DFT results

* SrRu3O12 [#161], (01-12) surface plane, O termination above O and Ru: r2SCAN work function 5.67 eV
* AgZn2InS4 [#121], substitutional N on the S site, at the defect's most favorable μ limit: r²SCAN with HSE06 band edges formation energy with Fermi level in mid gap 3.22 eV
* LaCrOS2 [Pnma], (100) surface, ending in S over Cr: r2SCAN surface energy 0.87 J/m²
* β-silicon nitride, substitutional Pd on the Si site: DD-RSH-CAM transition level above valence band (+1/0) 0.82 eV, transition level below conduction band (+1/0) 6.10 eV, transition level above valence band (0/-1) 2.05 eV, transition level below conduction band (0/-1) 4.87 eV, transition level above valence band (-1/-2) 2.89 eV, transition level below conduction band (-1/-2) 4.02 eV
* MgGa2Te4 [R-3m]: r²SCAN+rVV10 exfoliation energy 15.1 meV/Å², exfoliation energy 33 meV/atom, exfoliation energy from a better stacking 15.4 meV/Å²
* Ba2MgGa3Al4 [#115], (1 0 0) surface plane, BaGa2Al2 termination above BaMgGaAl2 and, on the other side, BaMgGaAl2 termination above BaGa2Al2: r2SCAN mean surface energy 0.82 J/m², mean tensile surface stress averaged over directions 1.2 N/m
* Ba3Mn2IrO9 [#166], (10-11) surface plane, BaO termination above Ba, from the bulk band edges: r2SCAN electron affinity 2.61 eV
* 2H-tungsten diselenide, interstitial Cl: DD-RSH-CAM transition level above valence band (+1/-1) 0.30 eV, transition level below conduction band (+1/-1) 1.22 eV